Simulation summary

Crystal	Symmetry	Theory	Bulk modulus B0 [GPa]
AgScS2	No. 122	PET-MAD-S 1.6 (machine-learned potential)	56